Simulation summary

At the r²SCAN+rVV10 level, a freestanding (001)-oriented ZrO2 thin film 6 cation layers thick, cut from the ferroelectric orthorhombic Pca2_1 phase (polar axis c, with 2 HF taken up on each face per 27 Å² cell, faces named by its polarization as cut) (remark: not checked against measurements; the film left that phase as it relaxed, and what it became depends on the search; sensitive to the arrangement of H; the k-mesh can miss a band edge) shows an ionisation energy of the positively polarised face of 6.72 eV, an ionisation energy I of the surface with negative bound charge of 6.72 eV, a χ (P⁺ surface) of 2.18 eV, a depth of the conduction band minimum below the vacuum level of the negative polar face of 2.18 eV and a calculated band gap Eg (counting any surface states) of 4.54 eV.

At the HSE06 on r²SCAN+rVV10 geometries level, a free-standing (001) slab of tetragonal (P42/nmc) Hf0.5Zr0.5O2 with 3 cation layers (indexed on a 3.6 × 3.6 × 5.2 Å cell, Hf and Zr in alternate planes, bare) (remark: not checked against measurements; the k-mesh can miss a band edge) shows an ionisation potential averaged over the two faces of 8.35 eV, an electron affinity E_vac − EC (avg. of both sides) of 3.09 eV and a calculated band gap Eg (counting any surface states) of 5.26 eV.